Computed values

bare Si(100), with buckled dimers (p(2×2)), band of the C-C stretch of CH bonded to two C and Hf (mixed with the rock of CH3 bonded to N; the lower in wavenumber of 2 such; one mode per cell) at the reacting site after the step HfCp(NMe2)3 → Hf(C5H5)(NMe2)2* + NMe2*, 1.2 nm² cell by rev-vdW-DF2 (remark: the product may have lower forms) -> harmonic wavenumber 1117 cm-1
ordered Ga<sub>0.5</sub>Al<sub>0.5</sub>Sb in P-4m2, no. 115, Ga-site W (WGa), atomically ordered alloy by hybrid DFT (HSE06) -> highest stable charge 1 e